Calculated properties

Formula	Symmetry	System	Functional	Remark	Carrier thermal conductivity at 300 K according to the Wiedemann–Franz law [W m⁻¹ K⁻¹]	κph [W m⁻¹ K⁻¹]	Isotopically pure lattice thermal conductivity [W m⁻¹ K⁻¹]	Lattice thermal conductivity at a crystallite size of 100 nm [W m⁻¹ K⁻¹]	Lattice thermal diffusivity αL [mm²/s]	Heat capacity at constant volume (Cv) [MJ/(m³ K)]	Specific-heat-weighted anharmonic phonon linewidth in percent of frequency
NiPtSi2	P21/m	at 300 K	r2SCAN	metallic, and in good metals electrons carry most of the heat; the lattice part leaves out scattering by electrons, so may be too high	34	5.7	5.7	3.5	2.1	2.73	1.7